Computed values

TASK predicts that interstitial O atom in the vicinity of the a-HfO2/a-SiO2 interface (on the a-HfO2 side, 3.4 Å from interface 2, bonds: 2 O at charge +2, 4 Hf at charge -2) (remark: one site in one model; one charge is only metastable; the glass itself may hold the carrier; its depth differs with its charge; the same calculation in HSE06 missed its lab check) has a trap energy ET − EV for the +1/0 transition, with respect to the a-HfO2 valence band of -0.59 eV.